DFT results

Crystal	Symmetry	Case	Functional	Work function [eV]
L12 ZrPt3(221)	-	-	DFT (r2SCAN)	4.5
Ta3S2(110)	No. 139	-	r2SCAN+D4	4.0
tantalum triselenide(10-1)	No. 11	-	r2SCAN+rVV10	5.2
Li2CaAu3(21-30)	No. 194	-	DFT (r2SCAN)	3.3
La2IrCu3(01-15)	No. 166	-	DFT (r2SCAN)	2.9
Fe3GaSi2(10-10)	No. 191	-	DFT (r2SCAN)	4.4
PbPo2(001)	No. 140	-	r2SCAN+rVV10	3.8
Co3Sn5Ge(112)	No. 12	-	DFT (r2SCAN)	4.2
Pt2In3(10-10)	No. 164	-	r2SCAN+rVV10	4.4
Ir2Pd(013)	No. 71	-	DFT (r2SCAN)	5.5
NbMoB(111)	No. 63	-	DFT-PBEsol	4.6
PdZnIn	Pnma	(100) surface	DFT (r2SCAN)	4.0
Zr2Sn(101)	No. 140	-	r2SCAN+rVV10	3.6
Nb5CuSn3(10-10)	No. 193	-	r2SCAN+rVV10	4.6
Sc2SiTe(10-14)	No. 166	-	DFT (r2SCAN)	4.3
ScHf3Zr2(30-31)	No. 189	-	DFT (r2SCAN)	3.3
Zr4PtGa(310)	No. 97	-	DFT (r2SCAN)	3.8
Sr4GaSb(001)	No. 62	-	r2SCAN+rVV10	2.4
Ta3Pd(211)	No. 223	-	DFT (r2SCAN)	4.1
HfGa2	I41/amd	(114) surface	DFT (r2SCAN)	4.3
Ta2CrRe(111)	No. 225	no spin	DFT (r2SCAN)	3.9
NbW7	P4/mmm	(312) surface	DFT (r2SCAN)	4.2
SmPdSn	Pnma	(100) surface	DFT (r2SCAN)	2.6
Mo3PdPtN	P213	(201) surface	DFT (r2SCAN)	4.4
Ti2IrGa3(10-14)	No. 194	-	DFT (r2SCAN)	4.2
NbSeS(0001)	No. 164	-	r2SCAN+rVV10	5.8
Tb3Co2Ge4(100)	No. 12	-	DFT (r2SCAN)	2.9
Nb4NiGa(102)	No. 124	no spin	DFT (r2SCAN)	4.0
RbCu4Se3(101)	No. 123	-	DFT (r2SCAN)	3.8
LaNi2In2(110)	No. 139	no spin	r2SCAN+rVV10	4.0
Sc2CdGe2(100)	No. 127	-	DFT (r2SCAN)	4.2
RuTa3S6(0001)	No. 182	-	r2SCAN+rVV10	4.4